V_O + S near the interface of a-HfO2 on a-InGaZnO4, 0.0 Å into the amorphous HfO2 from interface 1; HISS (remark: one site in one model; shallow levels aren't counted; the defect moves or rebonds away from this site; includes a wider rearrangement of the stack; a more oxidized form may be more stable); stable charge state at the VBM of amorphous InGaZnO4: 6 e; equilibrium charge state at EF = EC in a-InGaZnO4: 0.00 e
PtSSe/PtS2 heterobilayer (PtSSe on top, ordered Se-Pt-S from the bottom) under interlayer sliding from AbC AbC to AbC BcA stacking, sites lettered from the bottom, anions in capitals, strained to a common lattice; r²SCAN+rVV10 (remark: not checked against measurements); interlayer binding energy per unit area in AbC AbC stacking: 19.22 meV/Å^2; sliding activation energy out of AbC AbC stacking: 23.68 meV per unit cell; area-normalized sliding barrier from AbC AbC stacking: 2.152 meV/Å^2; ΔE_slide out of AbC BcA stacking: 14.24 meV per unit cell; τ_max for interlayer sliding out of AbC AbC stacking: 544 MPa
HfB2 (P6/mmm), Rh on B's site; optB86b-vdW on r²SCAN geometries (remark: not checked against measurements; may not be converged with the cell's size); solution energy of Rh relative to bulk Rh and bulk B: 4.45 eV
GaP (gallium phosphide) (F-43m, No. 216), interstitial Ni at the Ga core of the Lomer edge dislocation, Burgers vector 1/2⟨110⟩, line along ⟨110⟩, glide plane (001), core structure: 5/7 ring, one defect per 15.4 Å of line; HSE06 on r²SCAN geometries (remark: the same calculation in r2SCAN missed its lab check in Si; the crystal between the cell's cores is strongly sheared); binding energy to the dislocation in charge state 0 (positive = attractive): 0.66 eV
splitting of the silicon–nitrogen bond of Si(NH2)2-NH in the Si(NH2)2NH(SiH2NH)3 ring, a molecular model of silicon nitride, on reaction with HF2⁻ in water, 3 further explicit waters, etchant at 1 mol/L, associative path; ωB97M-V/SMD//B3LYP-D4 (remark: this method missed its lab check; probably overstates the barrier, as another protonated group would leave first; ωB97M-V's Si-N barriers are far below those from measured etch rates); effective activation Gibbs energy at 25 °C (maximum rise above the lowest preceding minimum, reactants included): 64.2 kJ mol⁻¹; log10 of the Eyring rate constant per bond (s⁻¹) at 25 °C and 1 M etchant: 1.5; log_10 of the per-bond second-order Eyring rate constant (M⁻¹ s⁻¹) at 25 °C in the dilute limit: 5.8
rutile TiO2 (P4_2/mnm, No. 136), point defect Os_Ti, charge +3, spin 1/2, about D2h symmetry, nucleus: O with 3 Ti at 1.93 to 2.00 Å, 3.5 Å from the atom with the most spin, mean of 4 alike; r²SCAN on HSE06 geometries (remark: the sign means little, as η is near 1); ¹⁷O nuclear quadrupole coupling e²Qq/h: 1.18 MHz
hydroxylated α-cristobalite SiO2(101) (single silanols, 4.9 OH/nm²), band of the Si-O stretch of O bonded to Al and Si (mixed with the Al-O stretch of O bonded to Al and Si; one mode per cell) at the reacting site after the step O-SiMe3* + AlMe3 → O-AlMe2* + SiMe4 (earlier: SiMe3(NMe2) binds at O-H and loses NMe2 as HNMe2), 1.6 nm² cell; PBEsol (remark: not checked against measurements; the product may have lower forms; rough, from few k-points); total in-plane IR intensity per cell (both components added): 210 km/mol
post-reaction complex of the ligand exchange CoCl2 + Al(C2H5)3 → Co(C2H5)Cl + Al(C2H5)2Cl in the gas phase, quartet; ωB97X-D3(BJ); Co–Cl distance (bond broken in the reaction): 2.33 Å; Co-Cl Mayer bond order (bond broken by the reaction): 0.54; Al–C distance (bond broken in the reaction): 4.88 Å; Al-C Mayer bond order (bond broken by the reaction): 0.00; Co-C bond distance (bond that forms during the reaction): 1.96 Å; Co-C Mayer bond order (bond formed by the reaction): 1.06
layered hexagonal (held flat) Al0.67Sc0.33N with P on 2.08% of the anion sites, stress-free, one quasi-random Al32Sc16PN47 cell; r²SCAN+rVV10; effective coordination number around P: 5.0; average first-shell bond length of P: 2.278 Å
a shorted capacitor of polar (Pca21) Hf0.5Zr0.5O2 (001) on Ti-ended TiN(111) and under W(110), 8 cation planes thick, ordered alloy, rock-salt TiN and bcc W strained to fit the film, abrupt single-domain model, polarization counted from cubic fluorite; r²SCAN+rVV10 (remark: not checked against measurements; such voltages were far off in lab checks, mostly with the wrong sign); (φn^top − φn^bottom)/e at zero displacement field: 0.99 V
amorphous InGaZnO_x (In/Ga/Zn molar ratio 2/1/1), O atom (bonded to 3 In and 1 Zn; 2.92 Å from the defect) at an O vacancy holding one H (charge -1; as H on metal; the missing O was bonded to 1 In and 2 Ga; nearest metals Ga at 1.9 Å, Ga at 2.0 Å, In at 2.3 Å, In at 3.0 Å and Zn at 3.5 Å); r2SCAN (remark: such values missed their lab check; a learned potential made the glass; it may ionize in a larger cell; metals trap two of the electrons, and in HSE06 such forms are almost never as stable as charge +1); ¹⁷O QCC (C_Q): 1.31 MHz; quadrupolar asymmetry: 0.60
missing O atom near the interface of amorphous La2O3 with amorphous HfO2, 1.3 Å into the amorphous HfO2 from interface 1, at a site bonded to 3 Hf + 1 La; HISS (remark: one site in one model; a metastable level in HSE06; a nearby site is lower; a lower state of another sort isn't counted; includes a wider rearrangement of the stack; the same calculation in HSE06 missed its lab check); thermodynamic transition level ε(+1/0) relative to the valence band maximum of amorphous La2O3: 3.94 eV